Simulation summary

(010)-oriented Na4TlI5 surface (Immm), 13.2 Å film
functional: HSE06
surface energy: 0.07 J/m2

Cd2SnSi2O8 (C2/m)
functional: B3LYP
calculated widest gap near the Fermi level: 3.085 eV
calculated gap between filled and empty levels: 3.085 eV

Fe4Co5 (I4/mmm)
functional: PBEsol
bulk modulus: 222 GPa

cadmium(II) selenide, (10-10) film, about 11 Å thick, with Te for the outermost Se
functional: LDA
electron affinity: 4.50 eV

RuFe2Al3 (P4/mmm), Fe_Ru[0] center, 24-atom cell
functional: PBEsol
remark: doubtful: it relaxed to a cell whose proportions differ from the given one's by over 8%
density of states within about 0.4 eV of the Fermi level: 1.034 states/eV per atom
spin polarisation near the Fermi level: -52.53 %
net spin moment of the cell: 7.324 μB
largest spin moment on one atom: 1.303 μB

Mo2W2Cr9 (R3m)
functional: HSEsol
density of states within about 0.4 eV of the Fermi level: 0.674 states/eV per atom
energy of mixing from W4Cr9 and Mo4Cr9 in the R-3m structure: -0.609 meV/atom

(11-20)-oriented Ba2Zn2O2SeTe surface (P3m1), 10.5 Å film
functional: r2SCAN
ionization energy: 4.30 eV

Ti3Ir4In (P4/mmm), Ge substituting for In, 1 in 4
functional: PBEsol
density of states within about 0.4 eV of the Fermi level: 0.622 states/eV per atom